α-quartz SiO2, defect pair of a substitutional fluorine impurity at the oxygen site and a substitutional boron impurity at the silicon site, charge -1, spin 1/2, about C1 symmetry, nucleus: O with 2 Si at 1.60 to 1.65 Å, 1.65 Å from the atom with the most spin, the lower in isotropic coupling's size of 2 such | HSE06 (remark: this charge is never the stable one) | isotropic hyperfine interaction with the oxygen-17 nucleus -51.3 MHz | b(¹⁷O) in A∥ = a + 2b -6.18 MHz | eQV_zz/h at the ¹⁷O nucleus -5.63 MHz | electric field gradient asymmetry parameter 0.16 | site spin magnetisation (Voronoi-cell integration) 0.040 electrons | net s-electron spin within the atom's projector augmented-wave sphere 0.006 electrons
monoclinic HfO2 (space group P21/c), molybdenum interstitial, charge +1, spin 1/2, about C1 symmetry, nucleus: O with 3 Hf at 2.03 to 2.12 Å, 2.93 Å from the atom with the most spin | PBEsol on HSE06 geometries | isotropic hyperfine interaction with the oxygen-17 nucleus -17.2 MHz | b(¹⁷O) in A∥ = a + 2b -3.99 MHz | eQV_zz/h at the ¹⁷O nucleus 0.76 MHz | site spin magnetisation (Voronoi-cell integration) 0.036 electrons